Computed values

According to MACE-MPA-0 (machine-learned potential), CdHg2In3Sb3Te3 (Cm) has a lowest optical phonon at the zone centre (negative if imaginary) of 25.14 cm⁻¹. At the AM05 level, Ru2Si (#189) shows a density of states within about 0.2 eV of the Fermi level of 0.761 states/eV per atom.